DFT results

r²SCAN+rVV10 gives a substrate-free ZrO2 film 6 cation layers thick, cut parallel to the (001) plane of the antipolar Pbca crystal (indexing cell: 10.1 × 5.3 × 5.1 Å, surfaces: bare, defects per 53 Å² cell: 2 La_Zr and 1 V_O, dopant position: second cation layer) (remark: this method missed its lab check; the doped film is only metastable with the dopants in the middle) a segregation energy from the film's middle (negative if favorable) of -0.645 eV per La.